Calculated properties

Compound; System; Method; Remark; Result
polar orthorhombic Pca2₁ Hf0.5Zr0.5O2 with an O vacancy at the 180° domain wall on (110); with the tetragonal pattern reversed and the polar layers in register, cations ordered in planes that alternate along c, charge 0, defect at (0.25, 0.25, 0.25) of the non-polar parent's cell, 4-fold O site, one defect per 74 Å² of wall, wall moving with oxygen crossing the cation plane; r2SCAN on r2SCAN+rVV10 geometries; "not checked against measurements; depends on the cell's width"; "domain-wall step barrier through the defect, easier direction 0.223 eV; energy barrier for the domain wall to step through the defect in the harder direction 0.273 eV; highest overall energy barrier for domain-wall motion past the defect in the easier direction 0.299 eV; overall DW propagation barrier across the defect site (harder direction) 0.327 eV; intrinsic domain-wall motion barrier (no defect) for the same wall area 0.262 eV"
nitrogen vacancy located in the (10-10) 180° domain wall of wurtzite-structure AlN; IDB* (zigzag) domain wall, total defect charge q = +1, one per 185 Å² of wall area, no bowing or kinks during wall motion; r2SCAN on r2SCAN+rVV10 geometries; "not checked against measurements; uncorrected for its images' field, which can attract the wall"; "domain-wall step barrier through the defect, easier direction 5.293 eV; energy barrier for the domain wall to step through the defect in the harder direction 5.550 eV; highest overall energy barrier for domain-wall motion past the defect in the easier direction 6.239 eV; overall DW propagation barrier across the defect site (harder direction) 6.251 eV"
substitutional La on the Hf site with a paired O vacancy at the 180° domain boundary on the (010) plane in polar Pca2₁ Hf0.5Zr0.5O2; wall propagation by O passage through the cation plane, tetragonal mode flipped with zero polar-layer shift (local Pbca stacking), (001)-layered cations, total defect charge +1, sites (0, 0, 0) and (0.25, -0.25, 0.25) of the nonpolar prototype cell, 3-fold O site, areal pair density 1/(53 Å²); PBEsol on r2SCAN+rVV10 geometries; "not checked against measurements; the defect's form is only metastable; uncorrected for its images' field, which can attract the wall"; "domain-wall step barrier through the defect, easier direction 0.694 eV; energy barrier for the domain wall to step through the defect in the harder direction 0.872 eV; highest overall energy barrier for domain-wall motion past the defect in the easier direction 0.889 eV; overall DW propagation barrier across the defect site (harder direction) 0.956 eV"
N in place of O at the 180° domain wall on (110) in polar orthorhombic (Pca21) Hf0.5Zr0.5O2; with the tetragonal pattern reversed and the polar layers in register, cations ordered in planes that alternate along c, charge -1, defect at (0.25, 0.75, 0.25) of the non-polar parent's cell, 3-fold O site, one defect per 74 Å² of wall, wall moving with oxygen crossing the cation plane; r2SCAN+rVV10; "not checked against measurements; depends on the cell's width; uncorrected for its images' field, which can attract the wall"; "domain-wall step barrier through the defect, easier direction 0.231 eV; energy barrier for the domain wall to step through the defect in the harder direction 0.329 eV; highest overall energy barrier for domain-wall motion past the defect in the easier direction 0.357 eV; overall DW propagation barrier across the defect site (harder direction) 0.357 eV"
Mo in place of Nb at the 180° domain wall on (11-20) in R3c LiNbO3; the Y wall, charge +1, defect at (0.5, 0.5, 0.5) of the non-polar parent's rhombohedral cell, one defect per 82 Å² of wall; r2SCAN on r2SCAN+rVV10 geometries; "not checked against measurements; uncorrected for its images' field, which can attract the wall"; "domain-wall step barrier through the defect, easier direction 0.204 eV; energy barrier for the domain wall to step through the defect in the harder direction 0.204 eV; highest overall energy barrier for domain-wall motion past the defect in the easier direction 0.318 eV; overall DW propagation barrier across the defect site (harder direction) 0.319 eV"
Y in place of Al at the 180° domain wall on (10-10) in wurtzite AlN; the zigzag inversion boundary IDB*, charge 0, one defect per 185 Å² of wall, wall moving held flat; LDA on r2SCAN+rVV10 geometries; not checked against measurements; "domain-wall step barrier through the defect, easier direction 5.685 eV; energy barrier for the domain wall to step through the defect in the harder direction 5.870 eV; highest overall energy barrier for domain-wall motion past the defect in the easier direction 5.895 eV; overall DW propagation barrier across the defect site (harder direction) 5.895 eV; intrinsic domain-wall motion barrier (no defect) for the same wall area 5.791 eV"
V_O at a (100) 180° domain wall in tetragonal PbTiO3; a and b locked to those of SrTiO3, defect with q = +2 at (0, 0.5, 0.5) (non-polar parent cell, fractional), A_wall = 65 Å² per defect, flat-wall switching path; PBEsol on r2SCAN+rVV10 geometries; "not checked against measurements; uncorrected for its images' field, which can attract the wall"; "domain-wall step barrier through the defect, easier direction 0.224 eV; energy barrier for the domain wall to step through the defect in the harder direction 0.425 eV; highest overall energy barrier for domain-wall motion past the defect in the easier direction 0.596 eV; overall DW propagation barrier across the defect site (harder direction) 0.597 eV"
polar orthorhombic Pca2₁ ZrO2 with a proton bound to O at the 180° domain wall on (010); tetragonal mode preserved across the wall, polar layers in registry, charge state +1, defect at (0.25, 0.25, 0.25) in the nonpolar parent cell, 4-fold coordinated O site, one defect per 54 Å² of wall, wall motion with O remaining inside its cation tetrahedron; r2SCAN+rVV10; "not checked against measurements; the proton changes its anion as the wall passes; a lower form on the path isn't counted; a well on the path isn't counted; uncorrected for its images' field, which can attract the wall; the defect changes its form as the wall passes"; "domain-wall step barrier through the defect, easier direction 0.709 eV; energy barrier for the domain wall to step through the defect in the harder direction 0.709 eV"